| Compound | Space group | Method | Remark | Formation enthalpy [eV/atom] | experiment |
|---|---|---|---|---|---|
| In3Ga5N8 | Pm | LDA | doubtful: it includes the strain energy of another functional's geometry | -0.49 | - |
| BaPbZr2O6 | Pm | PBEsol | - | -2.98 | - |
| ZrCaNa2O4 | P-1 | PBE | doubtful: it includes the strain energy of another functional's geometry | -2.75 | - |
| TaLuO4 | P-4m2 | WC | - | -3.32 | - |
| Mn2GeB | Pmn21 | LDA | doubtful: it includes the strain energy of another functional's geometry | -0.02 | - |
| In3Cu | P4/mmm | PBE | - | 0.07 | - |
| GaTl2ScSe4 | P2/m | PBEsol | - | -0.80 | - |
| EuPt6B4 | P-3m1 | PBE+U | - | -0.42 | - |
| Fe2SrP2 | I4/mmm | PBE | doubtful: it includes the strain energy of another functional's geometry | -0.75 | - |
| CoNiSi2 | P4/mmm | BLYP | doubtful: it includes the strain energy of another functional's geometry | 0.06 | - |
| ReSSe | P-3m1 | PBE+rVV10L | - | -0.23 | - |
| IrMn3O | P-4m2 | r2SCAN | doubtful: it includes the strain energy of another functional's geometry | -0.77 | - |
| ThSi | Pnma | r2SCAN+SOC | - | -0.74 | formation enthalpy = -126 kJ/mol (298 K) |
| Zr2Ta3 | R-3m | revPBE | doubtful: it includes the strain energy of another functional's geometry | 0.15 | - |
| Nb2TaSbO10 | P4mm | PBEsol | - | -2.28 | - |
| FeIr2Ni | P4/mmm | PET-OMat-S (machine-learned potential) | not the ground state | -0.04 | - |